BaCu2SnSe4 (space group #40) by Boltzmann equation in the hybrid HSE06 => fractional contribution of the wave-like channel to κph at T = 300 K (BTE, HSE06 force constants) 13.16 %, κL anisotropy (max/min) at 300 K from the HSE06 phonon BTE 1.38, phonon thermal conductivity κph in the direction where it is lowest, from the Boltzmann equation with HSE06 at 300 K 0.94 W m⁻¹ K⁻¹, avg. phonon linewidth/frequency (300 K, BTE, HSE06) 5.20 %, κl,avg (HSE06, T = 300 K) 1.14 W m⁻¹ K⁻¹